First-principles data

[r²SCAN] V4Ag3O12 (P2/c, no. 13): formation energy from the elements = -1.90 eV/atom
[r²SCAN] Pd3MgO4 (Pm-3n, no. 223): formation energy from the elements = -1.06 eV/atom
[r²SCAN] SmAgO2 (R-3m): formation energy from the elements = -2.38 eV/atom
[r²SCAN] GaNiHf4 (P4/mcc, no. 124): formation energy from the elements = -0.38 eV/atom
[r²SCAN] HgCu2SiTe3Se (Cm, no. 8): formation energy from the elements = -0.19 eV/atom
[r²SCAN] Al20Cr2Zr (Fd-3m, no. 227): formation energy from the elements = -0.11 eV/atom
[r²SCAN+rVV10] Sc4Ge3 (I-43d): formation energy from the elements = -0.95 eV/atom
[r²SCAN] SnLa8Sr2Si5O26 (P1, no. 1): formation energy from the elements = -3.42 eV/atom